Computed values

## aqueous cleavage of the Si-H bond of Si(OSiH3)2(SiH3)-H (a cluster model of silicon's native oxide) by F⁻ with NH4⁺, 3 further explicit waters, etchant at 1 mol/L, its parts already together, associative path
r2SCAN-D4/SMD//B3LYP-D4 results
remark: this method missed its lab check; the change with temperature is unreliable
per-bond log10 TST rate (rate in s⁻¹) for 1 M preassociated etchant at T = 80 °C: 4.2

## α-cristobalite SiO2(101) with 4.9 single silanols per nm², band of the bend of OH bonded to Si (mixed with the Si-O stretch of OH bonded to Si; the higher in wavenumber of 2 such; one mode per cell) at the reacting site before the step O-HfCl3* + MeNH2 → O-HfCl2(NHMe)* + HCl (earlier: HfCl4 binds at O-H and loses Cl as HCl), 1.6 nm² cell
rev-vdW-DF2 results
remark: such values missed their lab check in r2SCAN+rVV10
harmonic wavenumber: 895 cm⁻¹